First-principles data

Formula & Symmetry & System & Method & Work function [eV] \\
\hline
Mo4FeB3 & I4/mcm & (001) face & r2SCAN & 4.7 \\